Computed values

Q: What does r2SCAN+rVV10 give for orthorhombic NiSi(111) deposited on hexagonal MoTe2(0001) (remark: this method failed a lab check: work of separation)?
A: The work of separation is 1.08 J/m².

Q: What does r2SCAN+rVV10 give for tetragonal TiAl(110) deposited on trigonal SrZn2P2(10-11) (remark: this method failed a lab check: work of separation)?
A: The work of separation is 1.34 J/m².

Q: What does r2SCAN+rVV10 give for a film of Sb(0001) on Ta2C(01−12)?
A: The work of separation is 1.40 J/m², the contact angle is 0 degrees and the spacing is 2.35 Å.

Q: What does r2SCAN+rVV10 give for P6/mmm LaZn5(10-10) on P63mc CdS(10-10) (remark: this method failed a lab check: work of separation)?
A: The work of separation is 1.35 J/m².